Simulation summary

crystal  space group  system  functional  result
hafnium molybdenum carbide HfMoC$_2$  R3m  -  r2SCAN  theoretical density 10.86 g/cm3; decomposition energy (negative if stable) 103 meV per atom; cohesive energy per atom 7.33 eV atom⁻¹; DOS at the Fermi level 0.02 per eV per atom
copper technetium oxide Cu$_2$TcO$_3$  C2/m  -  r2SCAN+U  modulus of rigidity (G) 26 GPa; modulus of elasticity 73 GPa
VCo$_3$Pd$_2$ intermetallic  C2/m  (312) slab  r2SCAN  surface energy 1.9 J/m^2
LaGe$_3$N$_5$  P2$_1$2$_1$2$_1$  -  r2SCAN  formation enthalpy -0.6 eV atom⁻¹